DFT results

Hf4AlGeC2 (#187) by PBE (remark: doubtful: it includes the strain energy of another functional's geometry) → heat of formation -0.77 eV atom⁻¹
ScGe2SbTe5 (#156), +1.6% uniaxial strain along [1-100], other dimensions held by rev-vdW-DF2 → average nearest-neighbor distance ⟨d_NN⟩ 2.931 Å, distance from antimony to the closest atom in its first coordination shell 2.974 Å, maximum first-shell bond length around antimony 3.277 Å
Cd6ZnSTe6 (#8) by PBE → harmonic mean of the directional hole effective masses 0.161 m₀
ordered Ga0.5Al0.5N (#156), -3% biaxial strain in the (0001) plane by PBEsol (remark: without LO-TO splitting) → highest-frequency Γ mode without LO–TO splitting 728 1/cm
intermetallic IrAl (#221), on the lattice of NiAl by rev-vdW-DF2 → average DOS within approximately ±0.2 eV of the Fermi level 0.191 states/eV per atom, mean carrier speed at the Fermi energy 5.608 10⁵ m/s, G_Hill 163.9 GPa, VRH-averaged elastic modulus E 434.7 GPa, second-order elastic constant C11 568.7 GPa, second-order elastic constant C12 340.9 GPa
SnMgGe2N4 (#8) by HSE06@PBE → calculated band gap 1.64 eV
V5B2Si (#140) by vdW-DF (remark: doubtful: it includes the strain energy of another functional's geometry) → heat of formation -0.61 eV atom⁻¹
ordered W0.5Mo0.5Te2, freestanding sheet by PBEsol → a 3.494 Å, b-axis lattice constant 6.053 Å, average nearest-neighbor distance ⟨d_NN⟩ 2.708 Å, vertical height h between the lowest and highest atoms 3.617 Å, distance from tellurium to the closest atom in its first coordination shell 2.707 Å, maximum first-shell bond length around tellurium 2.713 Å
AlNbO4 (P21/c), at 3 GPa by PBEsol → V/N 9.3 Å³/atom
potassium copper vanadium nitride (KCuVN2) (#115), -1% biaxial strain in the (001) plane by PBEsol → a 3.456 Å, c-axis length 6.172 Å, density ρ 4.091 g cm⁻³, average nearest-neighbor distance ⟨d_NN⟩ 2.125 Å, distance from nitrogen to the closest atom in its first coordination shell 1.969 Å, maximum first-shell bond length around nitrogen 1.969 Å
yttrium manganese niobium germanide (YMn3Nb3Ge6) (#183), -0.8% biaxial strain in the (0001) plane by PBEsol → V/N 15.9 Å³/atom
Hf5C2N3 (#139) by PBE → average DOS within approximately ±0.2 eV of the Fermi level 0.230 states/eV per atom
HfTi2VS8 (Pmmm), +2% biaxial strain in the (100) plane by PBE → a 3.401 Å, b-axis lattice constant 8.530 Å, c-axis length 8.573 Å, density ρ 3.884 g cm⁻³, average nearest-neighbor distance ⟨d_NN⟩ 2.395 Å, distance from titanium to the closest atom in its first coordination shell 2.365 Å
chalcopyrite ZnSiAs2 (#122), -1% biaxial strain in the (100) plane by HSE06@PBE → calculated direct gap E_g,dir 1.656 eV; vs experiment: unstrained ZnSiAs2 (chalcopyrite, I-42d): smallest direct gap = 2.13 eV (298 K)
gallium aluminum arsenide (Ga2AlAs3) (#156) by GFN1-xTB (tight binding) → G_Hill 28.22 GPa, VRH-averaged elastic modulus E 72.74 GPa, second-order elastic constant C11 98.91 GPa, second-order elastic constant C12 37.61 GPa, second-order elastic constant C13 34.31 GPa, second-order elastic constant C33 106.3 GPa
KBiS2 (R-3m), on the lattice of TlBiS2 by revPBE → minimum optical phonon frequency ω_min at the Γ point (imaginary modes negative) 68.01 1/cm
SnTiO2Se (#25), on the lattice of SnTiO2S by HSE06 → calculated band gap 0.00 eV
intermetallic MnFeNi6 (#65), +1.5% biaxial strain in the (001) plane by MEAM (force field) → energy difference ΔE with respect to the unstrained lattice 3.503 meV atom⁻¹, mean biaxial stress (tension positive) 3.271 GPa
Ta2MoCd (Fm-3m) by PET-MAD-S 1.6 (machine-learned potential) → heat of formation 0.29 eV atom⁻¹
CrFeIr4Ge2 (R-3m) by PBEsol → average DOS within approximately ±0.2 eV of the Fermi level 0.903 states/eV per atom, spin polarisation in the vicinity of the Fermi level -0.79 %, largest atomic spin magnetic moment 2.937 Bohr magnetons
lead bismuth zirconium oxide (PbBi2ZrO6) (#155), at 6 GPa by PBE → effective mass of electrons 3.19 m₀
MgFBr (#194) by LAK → effective mass of electrons 0.38 m₀
tantalum manganese germanide (TaMnGe4) (#12), +2.4% uniaxial strain along [010] by PBE → average DOS within approximately ±0.2 eV of the Fermi level 0.393 states/eV per atom, spin polarisation in the vicinity of the Fermi level 9.74 %, largest atomic spin magnetic moment 1.609 Bohr magnetons
hcp Al (P63/mmc) by PBEsol (remark: without LO-TO splitting) → highest-frequency Γ mode without LO–TO splitting 312 1/cm